## densified vitreous SiO2, one N2 molecule, at the bottleneck of one simulation cell, within a ring of 7 Si and 7 O, centered 1.85 Å from the nearest atom of the unperturbed glass, shortest contact N···O 2.38 Å
PBE0-D3(BJ) on r²SCAN+rVV10 geometries results
remark: not checked against measurements; the glass is a bond-switching model
permeation barrier (highest point on the lowest-barrier path through the glass, relative to the free gas): 2.62 eV
E_TS − E_min for diffusion (TS: highest point of the easiest path through the glass, min: lowest-energy site): 2.28 eV

## organosilicate glass (SiCOH) with two methyl groups to three Si (modelled as Si27C18O45H54), one HCl molecule
r²SCAN on r²SCAN+rVV10 geometries results
remark: not checked against measurements; the glass is a bond-switching model; in some cells one of the path's saddles is unconfirmed, so the barrier may be too low, or a lower path may be missing, or the top is approximate, as no saddle converged, or what the saddle joins is unconfirmed
activation energy for permeation, from the gas phase to the top of the easiest path through the glass (median of 5 cells): 0.27 eV
diffusion energy barrier ΔE_diff (top of the easiest pathway through the glass, with the lowest-energy site as zero), median value for 5 cells: 0.51 eV

## H-containing amorphous SiOCN (11 at.% H, simulated as Si40O40N18C10H14), one HF molecule
rev-vdW-DF2 on r²SCAN+rVV10 geometries results
remark: not checked against measurements; the glass is a bond-switching model; for the intact gas, which may also react with the glass; in some cells one of the path's saddles is unconfirmed, so the barrier may be too low, or the gas only turns or shifts at the saddle
activation energy for permeation, from the gas phase to the top of the easiest path through the glass (median of 5 cells): -0.10 eV
diffusion energy barrier ΔE_diff (top of the easiest pathway through the glass, with the lowest-energy site as zero), median value for 5 cells: 0.64 eV

## amorphous Si28B6P4O75 (BPSG, 3 B : 2 P : 14 Si), one HCl molecule, migration bottleneck in a single cell, within a ring of 5 Si, 1 B, 1 P and 7 O, nearest atom of the unperturbed glass 2.17 Å from the center, H–O the shortest contact at 1.82 Å
PBE0-D3(BJ) on r²SCAN+rVV10 geometries results
remark: not checked against measurements; the glass is a bond-switching model; for the intact gas, which may also react with the glass
permeation barrier (highest point on the lowest-barrier path through the glass, relative to the free gas): 1.02 eV
E_TS − E_min for diffusion (TS: highest point of the easiest path through the glass, min: lowest-energy site): 1.53 eV

## amorphous HfSiO4, one H2 molecule, at one cell's bottleneck, in a ring of 3 Hf, 4 Si and 7 O atoms, centred 1.95 Å from the nearest atom of the undisturbed glass, closest contact H to O 2.09 Å
r²SCAN on r²SCAN+rVV10 geometries results
remark: not checked against measurements; a learned potential made the glass
permeation barrier (highest point on the lowest-barrier path through the glass, relative to the free gas): 0.84 eV
E_TS − E_min for diffusion (TS: highest point of the easiest path through the glass, min: lowest-energy site): 1.01 eV

## vitreous AlN, one H2 molecule, at the diffusion-path bottleneck for a single cell, surrounding ring of 3 Al and 3 N, nearest atom of the undisturbed glass 1.78 Å from the centre, closest gas–glass pair H–Al at 1.76 Å
r²SCAN+rVV10 results
remark: not checked against measurements; a learned potential made the glass; for the intact gas, which may also react with the glass
permeation barrier (highest point on the lowest-barrier path through the glass, relative to the free gas): 3.89 eV
E_TS − E_min for diffusion (TS: highest point of the easiest path through the glass, min: lowest-energy site): 3.75 eV
zero-point contribution to the permeation barrier: 0.24 eV

## amorphous hydrogenated carbon (a-C:H) containing 36 at.% hydrogen (C96H54 model), one NO molecule, bottleneck of one supercell, 21-atom C ring, centered 1.29 Å from the nearest atom of the pristine host, shortest guest–host distance 2.07 Å for O···H
r²SCAN+rVV10 results
remark: not checked against measurements; the glass is a bond-switching model; the search can miss sites where the gas takes an electron or reacts
permeation barrier (highest point on the lowest-barrier path through the glass, relative to the free gas): 0.90 eV
E_TS − E_min for diffusion (TS: highest point of the easiest path through the glass, min: lowest-energy site): 1.32 eV
zero-point contribution to the permeation barrier: 0.04 eV

## H-containing amorphous SiBCN (8 at.% H, simulated as Si28B24N54C8H10), one CO2 molecule
PBE0-D3(BJ) on r²SCAN+rVV10 geometries results
remark: not checked against measurements; the glass is a bond-switching model; for the intact gas, which may also react with the glass; may be too low, as a cell with no path isn't counted; in some cells the gas reacts beyond the saddle
activation energy for permeation, from the gas phase to the top of the easiest path through the glass (median of 3 cells): 0.78 eV
diffusion energy barrier ΔE_diff (top of the easiest pathway through the glass, with the lowest-energy site as zero), median value for 3 cells: 1.28 eV